| compound | symmetry | case | theory | remark | result |
|---|---|---|---|---|---|
| VGe | P213, #198 | - | r²SCAN | - | lattice parameter along the a axis 4.843 angstrom; mass per unit volume 7.226 g/cc; average distance from each atom to its closest neighbor 2.448 angstrom; shortest interatomic distance d_min 2.448 angstrom |
| ZrNiCuSi2 | I-4m2, #119 | (100) surface, film thickness 7.4 Å | SevenNet-l3i5 (machine-learned potential) | - | γ_surf 1.70 J/m^2 |
| dicalcium manganate | - | thin (010)-oriented layer, ca. 14 Å thick, in the ordered crystal's own setting, outermost Ca sites occupied by Mg | HSE | - | largest atomic spin magnetic moment 3.110 μB |
| Cd5SSe4 | I-4m2, #119 | Bi atom occupying a Cd lattice site (BiCd) (site 2 of 3), site fraction 1/15 | TM | - | calculated largest energy gap near the Fermi level 1.064 eV; calculated occupied-unoccupied gap 0.000 eV |
| Ga2Al5N7 | C2/m, #12 | O atom occupying a N lattice site (ON) (next to 4 Al and 2 Ga), site fraction 1/21 | SCAN+rVV10 | - | calculated largest energy gap near the Fermi level 3.386 eV; calculated occupied-unoccupied gap 0.000 eV |
| V3S5 | P1, #1 | neutral missing S atom (Va(S)) (site 6 of 10), 32-atom simulation cell, V-rich chemical potentials | BEEF-vdW | doubtful: it includes the strain energy of another functional's geometry | defect formation enthalpy ΔHf 0.78 eV |
| α-dimagnesium tricarbide | - | (001) surface, film thickness 7.4 Å | HSE | - | EA 2.28 eV |
| GeSH2 | Cm | neutral S-on-Ge antisite, 36-atom cell | LDA | - | net spin magnetic moment per cell 1.991 μB; largest atomic spin magnetic moment 0.774 μB |
| Mn3Fe3Ni4 | P4/mmm | (110) surface, 3.5 Å film | r²SCAN | doubtful: it includes the strain energy of another functional's geometry | γ_surf 1.64 J/m^2 |
| PbCdSnTe3 | Imm2, #44 | (010) surface, film thickness 9.4 Å | HSE | - | calculated Eg 0.52 eV |
| Nb2MoAlC2 | P3m1 | neutral Mo vacancy (3-fold site), 48-atom cell | r²SCAN | - | average outward relaxation of the first-neighbor shell around the defect -0.046 angstrom; displacement d_max of the most displaced host atom 0.098 angstrom |
| Rb2TeO2F4 | I4/m, #87 | (101) surface, film thickness 10.2 Å | r²SCAN | - | γ_surf 0.12 J/m^2 |
| SiGe | C2, #5 | neutral missing Si atom (VSi) (site 1 of 3), 30-atom simulation cell, Ge-rich chemical potentials | HSE | doubtful: it includes the strain energy of another functional's geometry | defect formation enthalpy ΔHf 3.77 eV |
| layered lithium niobite | - | Ru atom occupying a Li lattice site (RuLi), site fraction 1/8 | WC | - | net spin magnetic moment per cell 1 μB; largest atomic spin magnetic moment 0.712 μB |
| FeB-type titanium monosilicide | Pnma, #62 | - | AM05 | - | DOS within ~0.4 eV of EF 0.410 states/eV per atom |
| AgPbSeF | P4/nmm | (101) surface, 11.2 Å film | HSE | - | average distance from each atom to its closest neighbor 2.577 angstrom; geometric slab thickness excluding atomic radii 10.98 angstrom; shortest interatomic distance d_min 2.310 angstrom |
| Sn5O6 | P21/c, #14 | F atom occupying an O lattice site (FO) (site 2 of 3), site fraction 1/24 | r²SCAN | - | net spin magnetic moment per cell 0.995 μB; largest atomic spin magnetic moment 0.067 μB |
| CuAlSeTe | Cc, #9 | (010) surface, film thickness 4.1 Å | HSE | - | valence band maximum below the vacuum level 6.34 eV |
| IrSiTe | P21/c | (100) surface, 11.5 Å film | revTPSS | - | EA 4.70 eV |
| SrAg2Zn | R-3m, #166 | - | r²SCAN | - | average volume per atom 24.3 A^3/atom |
| MoRu7 | P-6m2 | (11-20) surface, 4.1 Å film | HISS | - | DOS within ~0.2 eV of EF 0.485 states/eV per atom |
| CsCl-type cobalt monoaluminide | - | - | rSCAN | - | DOS within ~0.4 eV of EF 0.464 states/eV per atom |
| Hf6BGe2 | P31m, #157 | neutral missing Hf atom (VHf) (14-fold site), 27-atom host supercell, chemical potentials taken from the elemental phases | GGA-PBEsol | - | defect formation enthalpy ΔHf 3.91 eV |
| LiLaGe2 | Pnma, #62 | Si atom occupying a Ge lattice site (SiGe) (4-fold site), site fraction 1/16 | MACE-MPA-0 (machine-learned potential) | - | ΔE_sub 0.20 eV |
| Zn2SeTe | I-42d | - | r²SCAN | - | lattice parameter along the a axis 5.893 angstrom; c-axis length 11.76 angstrom |
| NdNiSb2 | P4/nmm, #129 | - | mBEEF | - | DOS within ~0.2 eV of EF 1.595 states/eV per atom; spin polarisation near the Fermi level 61.96 %; largest atomic spin magnetic moment 3.085 μB |
| Zr5Sb3 | P63/mcm, #193 | neutral Sb self-interstitial (Sb(i)), 48-atom simulation cell | GGA-PBEsol | - | DOS within ~0.4 eV of EF 0.748 states/eV per atom |
| Ba2MgAu4Si3 | P-4m2 | neutral Mg-on-Si antisite (4-fold site), 40-atom cell | r2SCAN+SOC | - | DOS within ~0.4 eV of EF 0.420 states/eV per atom |
| RuCuO4 | P21/c, #14 | - | GGA-PBEsol | - | enthalpy of formation -0.79 eV atom⁻¹ |
| Nb2Ru | I4/mmm, #139 | neutral missing Nb atom (VNb), 27-atom simulation cell, Ru-rich chemical potentials | PET-MAD-S 1.6 (machine-learned potential) | - | defect formation enthalpy ΔHf 2.00 eV |
| Pb8Mg2TeS5Se4 | Amm2, #38 | - | r²SCAN | - | average volume per atom 27.3 A^3/atom |
| MnFe3Ni | I4mm, #107 | (110) surface, film thickness 7.9 Å | GGA-PBEsol | - | γ_surf 2.69 J/m^2 |